PET-OMAD-S (machine-learned potential) predicts that RuNiGaAl [P4mm] has a volume of 13 Å³/atom.
DFT-PBE gives In2GeSiO7 [Cm, no. 8] ((001) plane strained biaxially by -1.5%) a mean electron mass of 0.29 m_e.
PET-OMat-S (machine-learned potential) predicts that FeCoPtNi [Pmmm] (+2.4% biaxial strain in the (010) plane) has a volume of 13 Å³/atom.
SevenNet-0 (machine-learned potential) predicts that MnAuAl4 [I422, no. 97] (remark: doubtful: it relaxed to a cell whose proportions differ from the given one's by over 8%) has an elastic constant C44 of 16.72 GPa.
DFT-PBE predicts that GeSi2N4 [Cc, no. 9] (under uniaxial strain of -1.6% in the [010] direction) has a lattice constant a of 6.638 Å, a lattice constant b of 9.242 Å, a lattice constant c of 5.736 Å, a density of 4.272 g/cm³, a mean distance to the nearest neighbour of 1.759 Å and a shortest distance from Si to its first shell of neighbours of 1.727 Å.
rigid-ion Morse (force field) gives MgZnSi2O6 [R3, no. 146] (under uniaxial strain of -3.6% in the [11-20] direction, other dimensions fixed) an energy relative to the unstrained cell of 15.33 meV/atom and a uniaxial stress, positive in tension of -15.59 GPa.
DFT-PBEsol predicts that a 2D sheet of TiMo3S6Se2 (+1% in-plane biaxial strain) (remark: doubtful) has an electron affinity of 5.8 eV.
DFT (LDA) gives Mn3IrAl3Sn [P-6m2] (-2.4% biaxial strain in the (0001) plane, other dimensions held) a computed band gap of 0.0 eV.
DFT (r2SCAN) predicts that beta-Ge3N4 [P63/m] has a computed band gap of 2.7 eV.
DFT (r2SCAN) predicts that Mg2Zn3O5 [Cm, no. 8] ((001) plane strained biaxially by -1%) has a mean electron mass of 0.28 m_e.
DFT-PBEsol predicts that K2HgAs [P6_3/mmc, no. 194] (+2% (10-10) biaxial strain, out-of-plane dimension fixed) has a density of states within about 0.2 eV of the Fermi level of 0.645 states/eV per atom, an energy relative to the unstrained cell of 1.720 meV/atom and a mean in-plane stress, positive in tension of 0.644 GPa.
MS2 gives Zn4S3Se [R3m, no. 160] a hole mass (harmonic mean over directions) of 0.398 m_e.
SevenNet-l3i5+D3(BJ) (machine-learned potential) predicts that LiCaGaAs2 [P3m1] (-2.4% biaxial strain in the (0001) plane) (remark: without LO-TO splitting) has a top optical phonon of 388 cm-1.
RPBE gives Cu2ScAlO4 [P-3m1] (remark: doubtful) a hole mass (harmonic mean over directions) of 1.542 m_e.
PBE+D3(BJ) gives NiSbTe4 [P2/m, no. 10] a density of states within about 0.2 eV of the Fermi level of 0.596 states/eV per atom, a shear modulus (Hill average) of 20.38 GPa and a Young's modulus (Hill average) of 54.74 GPa.
revPBE gives CoNiCuIn [F-43m, no. 216] (remark: doubtful: it includes the strain energy of another functional's geometry) an energy of formation of 0.3 eV/atom.
DFT-PBEsol gives Sr2GeMnO6 [P-3m1] (on the lattice of Sr2PbMnO6) a mean distance to the nearest neighbour of 2.123 Å and a mean distance from the Ge site to its 6 nearest neighbours of 2.021 Å.
vdW-DF gives RuCo [Pm, no. 6] a net moment of 0.4 μB/atom.
GFN1-xTB (tight binding) gives NbSSe [P-6m2] (+3% uniaxial strain along [0001], other dimensions held) a density of states within about 0.4 eV of the Fermi level of 1.046 states/eV per atom, an energy relative to the unstrained cell of 8.372 meV/atom and a uniaxial stress, positive in tension of 4.873 GPa.
AM05 predicts that SnSi2O6 [C2, no. 5] (remark: doubtful: it includes the strain energy of another functional's geometry) has an energy of formation of -2.2 eV/atom.
DFT (r2SCAN) gives Ba3SiSe [P3m1] a hole mass (harmonic mean over directions) of 0.738 m_e.
DFT (r2SCAN) predicts that tetragonal CsO2 (at 2 gigapascals) (remark: doubtful: two programs disagree under PBEsol) has a shortest distance from O to its first shell of neighbours of 1.339 Å and a longest distance from O to its first shell of neighbours of 1.339 Å.
DFT-PBE predicts that In3GaTe4 [I422, no. 97] ((001) plane strained biaxially by +1.5%) has a volume of 33 Å³/atom.
DFT-PBEsol gives In2BAlN4 [I-4] (+1% biaxial strain in the (001) plane) a volume of 11 Å³/atom.